Computed values

Ni2Cl5F3 [Cm] was studied in evGW@r2SCAN (remark: not the ground state; doubtful), where its theoretical band gap equals 1.61 eV. Within HISS, TlSbF4 [C2] ((001)-plane biaxial strain: -2%) is found to have a theoretical band gap of 5.87 eV.